First-principles data

wurtzite AlN (P63mc), B on Al's site next to interstitial N, charge 0, spin 1/2, about Cs symmetry, nucleus: Al with 5 N at 1.92 to 2.07 Å, 2.07 Å from the atom with the most spin; DD-PBE0 on HSE06 geometries (remark: the isotropic part lacks core polarization); isotropic ²⁷Al hyperfine coupling a: -10.1 MHz; axial ²⁷Al hyperfine coupling b (A∥ = a + 2b): 0.54 MHz
alpha-Al2O3 (R-3c), Ru on Al's site, charge +1, spin 1, about C1 symmetry, nucleus: Al with 6 O at 1.83 to 2.02 Å, 2.85 Å from the atom with the most spin; PBEsol on HSE06 geometries (remark: the isotropic part lacks core polarization); isotropic ²⁷Al hyperfine coupling a: 9.58 MHz; axial ²⁷Al hyperfine coupling b (A∥ = a + 2b): 1.03 MHz